When RbBaBi (P-62m) is calculated with DFT (r2SCAN), the r2SCAN high-frequency relative permittivity is 8.05.
When LaPr4Ga (P-3m1) is calculated with DFT (r2SCAN) (remark: 4f moments left out), the maximum magnetic moment on an individual atom is 0.11 Bohr magnetons, the saturation magnetization is 0.00 T, the magnitude of the spin polarisation of the Fermi-level density of states is 0.00 % and the energy by which FM order is favored over the best competing order is -32 meV per magnetic atom.
We ran DFT (r2SCAN) on the (10-13) AlHf4N3 surface (P63/mmc) and found that its surface formation energy is 2.2 J m-2.
When Y4Cr2NbSbO14 (C2/m) is calculated with r²SCAN+U, the compression modulus is 188 GPa.
When Cs2HgSnTe4 (I-42m) is calculated with DFT (r2SCAN), the cell volume per atom is 41 Å³/atom.
When Ti2Ta2O9 (I41/amd) is calculated with hybrid DFT (HSE06), the calculated band-gap energy is 3.3 eV.
We ran hybrid DFT (HSE06) on Sr5BiS2F9 (P4mm) and found that its calculated minimum vertical gap between the valence and conduction bands is 1.25 eV.
When Sc6Sb2TeI6 (P-3m1) is calculated with r²SCAN, for the best-conducting or the mean polarisation (remark: above a zero of ε1 at 1.22 eV that is too damped to count), the lowest plasmon resonance energy (max-conductivity or avg. polarization) is 16.43 eV.
When SrVO3 (C2221) (double counting: following, bands: r2scan, kelvin: 600, wavelength: 5000) is calculated with r²SCAN+DMFT at 600 K with no U on the anions, paramagnetic, from the conductivity under 0.5 eV, the effective plasma frequency ω_p from the DMFT optical spectral weight below 0.5 eV is 2.58 eV.
When RaLa4Si3O13 (P63) is calculated with hybrid DFT (HSE06), the calculated minimum vertical gap between the valence and conduction bands is 6.44 eV.
When V2O5 (divanadium pentoxide) (Cc) (temperature: 900, bands: hse06, carriers: electrons, doping: 19) is calculated with AMSET without the carriers' screening of phonons (r²SCAN's bands fitted to HSE06's, with spin-orbit coupling), the AMSET-calculated electron mobility μ_e at 900 K is 2 cm² V⁻¹ s⁻¹, the AMSET electron mobility along the second-best axis at 900 K is 1 cm² V⁻¹ s⁻¹, the POP share of the total electron scattering rate at 900 K (pure crystal) is 98 %, the 1/τ_POP (electrons, pure crystal, 900 K) is 583.9 per ps, the AMSET-calculated mobility at 900 K for an electron concentration of 10¹⁹ cm⁻³ is 2 cm² V⁻¹ s⁻¹ and the AMSET n-type conductivity at 900 K for n = 10¹⁹ cm⁻³ is 2 S/cm.
We ran Boltzmann equation in PET-MAD, on a structure that the potential relaxed and DFT didn't on PtSnO4 (C2/m) (temperature: 300) and found that its off-diagonal share of the lattice thermal conductivity at room temperature in an MLIP-based BTE calculation is 0.00 %, its four-phonon scattering rate normalized to the total rate for heat-carrying phonons at room temperature (BTE with MLP force constants) is 6.0 %, its cutoff MFP giving half of the total lattice thermal conductivity at room temperature by the BTE with a machine-learned force field is 134.5 nm, its κ_lat (a axis, 300 K, MLIP-BTE) is 10.29 W/(m·K), its lattice contribution to the thermal conductivity along b at room temperature (Boltzmann transport, ML interatomic potential) is 53.92 W/(m·K) and its phonon thermal conductivity along the c axis at room temperature from the BTE with an ML potential is 17.26 W/(m·K).
We ran hybrid DFT (HSE06) on Na4Ca(CN2)3 (Im-3m) and found that its calculated band-gap energy is 4.6 eV.
We ran HSE06, on the structure from r²SCAN+U, of the electrons alone, at long wavelengths on TiV2O6 (Pnnm) and found that its birefringence magnitude is 0.055 and its index of refraction is 2.623.
When Rb4Cu2HgO4 (P21/c) is calculated with r²SCAN+U, the magnetic moment is 0.0 Bohr magnetons per atom.
When MgAl2SiAs4 (P-42m) is calculated with DFT (r2SCAN), the calculated density is 3.65 g/cm³, the energy relative to competing phases is 58 meV atom⁻¹ and the cohesive energy is 3.60 eV/atom.
We ran DFT (r2SCAN) on the (102) Co4Si3O12 surface (I-42d) (without spin polarization) and found that its valence band maximum below the vacuum level is 6.2 eV.
We ran DFT (r2SCAN) on NaB3Se5 (Pna21) and found that its r2SCAN high-frequency relative permittivity is 4.91.
We ran hybrid DFT (HSE06) on In5Ta5O4(CN2)F20 (Cm) (remark: without LO-TO splitting) and found that its highest-frequency Γ mode without LO–TO splitting is 2230 1/cm.
When the (110) AgPb2IO6 surface (Pa-3) is calculated with r²SCAN+U, the surface formation energy is 0.5 J m-2.
We ran hybrid DFT (HSE06) on KMoF4 (P21/c) and found that its calculated band-gap energy is 4.0 eV.
We ran DFT (r2SCAN) on Sc3SiSe2 (C2/m) and found that its magnetic moment is 0.0 Bohr magnetons per atom.
When Sc2WO6 (P42/mnm) is calculated with Boltzmann equation in r²SCAN, the off-diagonal share of the lattice thermal conductivity at room temperature from r2SCAN Boltzmann transport is 6.16 %, the ratio of maximum to minimum directional lattice thermal conductivity at room temperature from the Boltzmann transport equation with the r2SCAN functional is 1.09, the lowest directional κ_L at room temperature (r2SCAN, phonon BTE) is 9.58 W/(m·K), the mean relative phonon linewidth at room temperature (r2SCAN) is 2.3 % and the average lattice thermal conductivity at room temperature from the Boltzmann transport equation with r2SCAN is 10.15 W/(m·K).
When In4Te2S (R-3m) is calculated with r²SCAN+rVV10, the enthalpy of formation is -0.4 eV/atom.